Calculated properties

We ran ωB97M-V//ωB97X-D3(BJ) on the gas-phase dissociation HfCl3(OSiMe3)⁻ → HfCl3 + OSiMe3⁻ (remark: not checked against measurements) and found that its dissociation energy at 0 K is 4.01 eV. When the reaction Rh(chd)* + O* → Rh* + cyclo[CH(O)CHCH2CH2CHCH]* on Rh(211) (chd: 1,3-cyclohexadiene) is calculated with r²SCAN+rVV10//rev-vdW-DF2 (remark: the same calculation in rev-vdW-DF2 missed its lab check; the barrier may be too low, as DFT didn't follow the whole path; the slab's lower magnetic state isn't used), the activation barrier from the separately adsorbed reactants is 2.74 eV. We ran r²SCAN+rVV10//rev-vdW-DF2 on Hacac adsorbed on Al/Ir-terminated IrAl(110) (Hacac: acetylacetone (enol)) (remark: the same calculation in rev-vdW-DF2 missed its lab check on binding energies) and found that its harmonic free energy of adsorption at 10 Pa (200 °C) is -0.22 eV, its harmonic free energy of adsorption at 10 Pa (300 °C) is 0.10 eV and its harmonic free energy of adsorption at 10 Pa (400 °C) is 0.41 eV. When the Mg + Ru system (two neutral atoms in free space) (lowest potential curve found, separated-atom asymptote set to zero) is calculated with scalar-relativistic r²SCAN (remark: not checked against measurements), the interaction energy (0.2 Å apart) is 9738.1 eV, the interaction energy (0.25 Å apart) is 5977.0 eV, the interaction energy (0.3 Å apart) is 3899.7 eV, the interaction energy (0.35 Å apart) is 2690.1 eV, the interaction energy (0.4 Å apart) is 1935.3 eV and the interaction energy (0.45 Å apart) is 1408.8 eV. We ran ωB97M-V//ωB97X-D3(BJ) on the gas-phase ion-pair formation e⁻ + GeH(NMe2)2 → Ge(NMe2)2⁺ + H⁻ + e⁻ (remark: not checked against measurements) and found that its thermochemical threshold energy at 0 K is 7.85 eV. When the In + I system (two neutral atoms in free space) (lowest potential curve found, separated-atom asymptote set to zero) is calculated with scalar-relativistic LDA (remark: not checked against measurements), the interaction energy (2.4 Å apart) is -3.681 eV. When Hf(NEtMe)4 adsorbed on bare Si(100), with buckled dimers (p(2×2)) (molecular adsorption, coverage 0.42 nm⁻²) is calculated with r²SCAN+rVV10, the shortest bond from adsorbate Hf to surface Si is 2.98 Å, the shortest bond from adsorbate N to surface Si is 1.85 Å, the largest change in Hf-N bond length on adsorption is 0.362 Å, the largest change in C-N bond length on adsorption is 0.050 Å and the largest change in C-H bond length on adsorption is -0.014 Å. When the Ar + Cd system (two neutral atoms in free space) (lowest potential curve found, separated-atom asymptote set to zero) is calculated with scalar-relativistic CCSD(T) (remark: not checked against measurements), the interaction energy (0.3 Å apart) is 6071.8 eV, the interaction energy (0.35 Å apart) is 4146.1 eV, the interaction energy (0.4 Å apart) is 2900.8 eV, the interaction energy (0.5 Å apart) is 1561.3 eV, the interaction energy (0.6 Å apart) is 919.2 eV and the interaction energy (0.7 Å apart) is 545.9 eV. When Y2Ni3Si5 in No. 72 (r²SCAN meta-GGA geometry, axes labelled b, a, c from longest to shortest) is calculated with DFT-r2SCAN, the ballistic conductance per area (across the (111) plane) is 0.334 ×10¹⁵ S/m². When Al2Sc in No. 227 (0.2 atomic percent excess scandium) is calculated with PBEsol + dilute-defect thermodynamics (remark: the same calculation in r2SCAN missed its lab check on diffusion in compounds; a lower path may exist), the effective activation energy at 300 °C of diffusion by the Al interstitial, formation plus migration is 4.27 eV and the effective activation energy at 300 °C of diffusion by the Sc interstitial, formation plus migration is 3.95 eV. When (CH3)3CNH* → (CH3)3CN* + H* on the Mo/N-terminated β-Mo2N(001) surface is calculated with rev-vdW-DF2 (remark: not checked against measurements), the reaction energy (each species adsorbed separately) is -0.33 eV. When Pca2₁ ZrO2 with 6.25% Ce on the cation sites (uniform switching with polar-spacer interchange, (111) film, ε_biax = +2%, one quasirandom Zr30Ce2O64 cell) is calculated with DFT-PBEsol (remark: the same calculation in r2SCAN+rVV10 missed its lab check; real films switch at far lower fields), the intrinsic coercive field from the path's steepest slope (forward) is 6.0 MV/cm and the intrinsic coercive field from the path's steepest slope (backward) is 6.0 MV/cm. We ran PBE0-D3(BJ) on gaseous MoO2(NMe2)2 and found that its Mo-O distance (centre to ligand) is 1.690 Å, its Mo-N distance (centre to ligand) is 1.933 Å, its intrinsic atomic orbital charge on the central Mo is 1.66 e and its Bader charge on the central Mo is 2.54 e. We ran PBE0-D3(BJ)//ωB97X-D3(BJ) on the gas-phase DEA reaction HSO2 + e⁻ → S(O)H⁻ + O (remark: not checked against measurements) and found that its thermochemical threshold energy at 0 K is 2.68 eV. When dissociation of adsorbed N2H4 into 2 adsorbed NH2 on the Hf/N-terminated HfN(100) surface is calculated with harmonic transition-state theory on optB88-vdW//rev-vdW-DF2 (remark: the same calculation in rev-vdW-DF2 missed its lab check on barriers; the program warned about an electronic state), the log10 of the forward rate constant in s⁻¹ (200 °C) is 12.1, the log10 of the forward rate constant in s⁻¹ (300 °C) is 12.4, the log10 of the forward rate constant in s⁻¹ (400 °C) is 12.6, the log10 of the backward rate constant in s⁻¹ (300 °C, per site at unit coverages) is -13.9 and the log10 of the reaction probability per collision from the gas (300 °C) is 0.0. We ran scalar-relativistic r²SCAN on the Cu + Ba system (two neutral atoms in free space) (lowest unrestricted SCF solution located) and found that its net number of unpaired spins (0.7 Å apart) is 3, its net number of unpaired spins (0.8 Å apart) is 1, its net number of unpaired spins (0.9 Å apart) is 1, its net number of unpaired spins (1 Å apart) is 1, its net number of unpaired spins (1.1 Å apart) is 1 and its net number of unpaired spins (1.2 Å apart) is 1.